Calculated properties

LaAgN in P4/nmm
functional: mBEEF
density of states within about 0.2 eV of the Fermi level: 0.603 states/eV per atom

UCoGa in P-62m, no. 189, (0001) in-plane biaxial strain of +0.8%
functional: DFT (r2SCAN)
remark: doubtful
density of states within about 0.2 eV of the Fermi level: 0.677 states/eV per atom
spin polarisation near the Fermi level: 6.44 %
largest spin moment on one atom: 1.819 μB
energy relative to the unstrained cell: 0.835 meV/atom
mean in-plane stress, positive in tension: 1.230 GPa